According to r2SCAN meta-GGA, crystalline Os3Ta on amorphous HfSiO4 (remark: a learned potential made the glass) has a vacuum WF of the gate electrode with the dielectric removed of 4.662 eV and an unrelaxed interfacial separation energy per unit area of 2.152 J/m^2.